First-principles data

tetragonal intermetallic Li₂GdAu₄ (space group I4/mmm), element: Li by r²SCAN -> binding energy of the loosest Li atom 1.12 eV, voltage for the loosest Li atom 1.12 V, volume that the loosest Li atom takes up 1.3 Å³, change of the cell's net moment with one Li atom removed -0.01 μB